Simulation summary

Calculations on one He atom in amorphous organosilicate dielectric (SiCOH) containing one -CH3 group per silicon atom (simulated as Si22C22O33H66) (at one cell's lowest site, centred 2.73 Å from the nearest atom of the undisturbed glass, closest contact He to H 2.74 Å, at rest) with r2SCAN+rVV10 (remark: the glass is a bond-switching model) yield a largest harmonic wavenumber of the guest species with the host immobilized of 100 cm-1, a guest harm. vib. freq. (2nd highest, glass fixed) of 80 cm-1 and a guest harm. vib. freq. (3rd highest, glass fixed) of 60 cm-1. With r2SCAN+rVV10, we obtain for one CO2 molecule in hydrogen-free a-SiOC containing 9 at.% carbon (Si42C10O64 cell) (at one cell's bottleneck, centred 2.83 Å from the nearest atom of the undisturbed glass, closest contact C to O 2.84 Å, at the transition state) (remark: the glass is a bond-switching model; for the intact gas, which may also react with the glass; one of the path's saddles is unconfirmed, so the barrier may be too low) a 7th largest harmonic wavenumber of the guest species with the host immobilized of 80 cm-1 and a 8th largest harmonic wavenumber of the guest species with the host immobilized of 60 cm-1. With r2SCAN+rVV10, we obtain for one HF molecule in hydrogenated amorphous carbon (a-C:H) with 36% H (modelled as C96H54) (at one cell's lowest site, centred 2.6 Å from the nearest atom of the undisturbed glass, closest contact H to C 1.90 Å, at rest) (remark: the glass is a bond-switching model) a largest harmonic wavenumber of the guest species with the host immobilized of 3310 cm-1, a guest harm. vib. freq. (2nd highest, glass fixed) of 700 cm-1, a guest harm. vib. freq. (3rd highest, glass fixed) of 610 cm-1, a 4th largest harmonic wavenumber of the guest species with the host immobilized of 170 cm-1, a 5th largest harmonic wavenumber of the guest species with the host immobilized of 70 cm-1 and a 6th largest harmonic wavenumber of the guest species with the host immobilized of 50 cm-1. With r2SCAN+rVV10, we obtain for one HF molecule in amorphous sp²-bonded BN (at one cell's lowest site, centred 2.79 Å from the nearest atom of the undisturbed glass, closest contact H to N 1.75 Å, at rest) (remark: the glass is a bond-switching model; for the intact gas, which may also react with the glass) a largest harmonic wavenumber of the guest species with the host immobilized of 3130 cm-1, a guest harm. vib. freq. (2nd highest, glass fixed) of 890 cm-1, a guest harm. vib. freq. (3rd highest, glass fixed) of 820 cm-1, a 4th largest harmonic wavenumber of the guest species with the host immobilized of 180 cm-1, a 5th largest harmonic wavenumber of the guest species with the host immobilized of 140 cm-1 and a 6th largest harmonic wavenumber of the guest species with the host immobilized of 60 cm-1. With r2SCAN+rVV10, we obtain for one CO molecule in Si4O5N2 in non-crystalline form (at one cell's lowest site, centred 2.86 Å from the nearest atom of the undisturbed glass, closest contact C to O 2.70 Å, at rest) (remark: a learned potential made the glass; for the intact gas, which may also react with the glass) a largest harmonic wavenumber of the guest species with the host immobilized of 2160 cm-1, a guest harm. vib. freq. (2nd highest, glass fixed) of 250 cm-1, a guest harm. vib. freq. (3rd highest, glass fixed) of 160 cm-1, a 4th largest harmonic wavenumber of the guest species with the host immobilized of 150 cm-1, a 5th largest harmonic wavenumber of the guest species with the host immobilized of 110 cm-1 and a 6th largest harmonic wavenumber of the guest species with the host immobilized of 70 cm-1. Calculations on one CH4 molecule in hydrogenated a-SiCN containing 39 atom % H (Si36N22C28H54 supercell) (at one cell's lowest site, centred 2.33 Å from the nearest atom of the undisturbed glass, closest contact H to H 2.15 Å, at rest) with r2SCAN+rVV10 (remark: the glass is a bond-switching model) yield a 13th largest harmonic wavenumber of the guest species with the host immobilized of 170 cm-1, a 14th largest harmonic wavenumber of the guest species with the host immobilized of 150 cm-1 and a 15th largest harmonic wavenumber of the guest species with the host immobilized of 130 cm-1. With r2SCAN+rVV10, we obtain for one CO molecule in hydrogenated a-SiCN containing 21 atom % H (Si46N32C26H28 supercell) (at one cell's lowest site, centred 2.15 Å from the nearest atom of the undisturbed glass, closest contact O to H 2.08 Å, at rest) (remark: the glass is a bond-switching model; for the intact gas, which may also react with the glass) a largest harmonic wavenumber of the guest species with the host immobilized of 2140 cm-1, a guest harm. vib. freq. (2nd highest, glass fixed) of 240 cm-1, a guest harm. vib. freq. (3rd highest, glass fixed) of 190 cm-1, a 4th largest harmonic wavenumber of the guest species with the host immobilized of 160 cm-1, a 5th largest harmonic wavenumber of the guest species with the host immobilized of 130 cm-1 and a 6th largest harmonic wavenumber of the guest species with the host immobilized of 100 cm-1. With r2SCAN+rVV10, we obtain for one Cl2 molecule in SiO2 (amorphous, low density) (at one cell's bottleneck, in a ring of 10 Si and 10 O atoms, centred 2.78 Å from the nearest atom of the undisturbed glass, closest contact Cl to O 2.86 Å, at the transition state) (remark: the glass is a bond-switching model) a largest harmonic wavenumber of the guest species with the host immobilized of 550 cm-1, a guest harm. vib. freq. (2nd highest, glass fixed) of 180 cm-1, a guest harm. vib. freq. (3rd highest, glass fixed) of 80 cm-1, a 4th largest harmonic wavenumber of the guest species with the host immobilized of 50 cm-1 and a 5th largest harmonic wavenumber of the guest species with the host immobilized of 50 cm-1.